Computed values

Q: What does a mean-field microkinetic model on RPBE//rev-vdW-DF2 (worse than guessing on published processes) give for Ir thermal ALD process IrF6/CH3CH2I/H2 on Ir(111) (doses: 10 Pa for 2 s then 100 Pa for 10 s then 100 Pa for 10 s, with 5 s purges) (remark: this model missed its lab check; etching, with solid C favoured; that may be false, as this functional puts deposition too far uphill; etching may be this functional's error)?
A: The net Ir growth per cycle at 400 °C is -2.6 atoms/nm².